DSH gives Pb4Cd2Se5Te [P-3m1, #164] ((0001) plane strained biaxially by +0.75%) a calculated bandgap of 0.74 eV.